First-principles data

W69Hf31 glass by r2SCAN (remark: a learned potential made the glass) → density (d) 16.71 g/cm³, mean coordination 12.6, mean bond distance 2.962 Å, energy of formation 0.279 eV atom⁻¹